Computed values

Formula	Symmetry	Case	Theory	Remark	Result	lab value
(010) N₂ScY surface	C2/m	film 5.0 angstroms in thickness	DFT-PBEsol	-	mean distance to the closest neighbouring atom 2.153 angstrom; film thickness measured between the outermost atomic centers 3.266 angstrom; shortest interatomic distance 2.030 angstrom	-
(0001) rh-indium(III) oxide surface	-	film 9.7 angstroms in thickness	DFT-PBEsol	-	surface formation energy 1.20 J/m^2	-
CoNiSi2	-	(010) film, about 12 Å thick (on the ordered crystal's own axes), with Pt for the outermost Co	PW91	-	electronic density of states near the Fermi level (within about 0.2 eV) 0.406 states/eV per atom	-
S₂Se₄Zr₃	P3̄m1	P substitutional on S (PS), site fraction 1/8	PBE+D3(BJ)	doubtful	total spin moment m_s of the cell 0.220 μB; largest single-site spin moment (m_max) 0.022 μB	-
(111) bcc gold surface	-	film 8.6 angstroms in thickness	PBE+D3(BJ)	-	WF 4.97 eV	Au (Fm-3m): work function 5.3 eV (single crystal, (111) face)
zinc metasilicate	C2/m	-	SevenNet-0 (machine-learned potential)	-	incompressibility 156 GPa	ZnSiO3 (ilmenite): bulk modulus 216 GPa (K' assumed 4, static compression XRD)
Pd₅PtSi₃	Amm2	neutral vacancy on the Pd sublattice (VPd) (site 2 of 3), 36-atom supercell, elemental reference states	DFT-PBE	-	ΔE_f 1.43 eV	-
MnP-type nickel germanide	-	-	DFT-r2SCAN	doubtful: it includes the strain energy of another functional's geometry	formation energy per atom -0.25 eV atom⁻¹	-